Calculations on interstitial oxygen in amorphous indium gallium oxide (In:Ga = 1:5) (at a site where it rests at charge 0 as a peroxide ion, with O bonded to Ga at 1.97 Å, Ga at 2.01 Å, and O bonded to Ga at 1.92 Å, Ga at 2.02 Å) with DFT (r2SCAN) (remark: a learned potential made the glass; not checked against measurements, and a related check on crystals missed; the RPA puts such levels lower in energy; one site in one model; includes a lasting rearrangement of the glass) yield a transition level (0/-2) below E_c of 1.25 eV.

Calculations on P at a vacancy trap site in cubic wolfram (W) in Pm-3n, cubic (the lowest of the inequivalent W sites, P next to 10 W, including the vacancy's formation, P taken from P2 gas) with PBEsol on rescaled r2SCAN geometries (remark: not checked against measurements) yield an E_sol (no ZPE) of -0.45 eV and a solution energy E_sol with r²SCAN ZPE of -0.43 eV.